With r2SCAN on HSE06 geometries, we obtain for the point defect Cr_Si in beta-Si₃N₄ (P6₃/m) (charge -2, spin 2, about Cs symmetry, nucleus: N with 2 Si at 1.64 Å and 1 Cr at 2.00 Å, 2.0 Å from the atom with the most spin, mean of 2 alike) (remark: in a test radical the isotropic part was over 25% off the all-electron value) an isotropic part of the nitrogen-14 hyperfine tensor of -0.55 MHz and a nitrogen-14 anisotropic hyperfine parameter (A∥ − a)/2 of -0.30 MHz.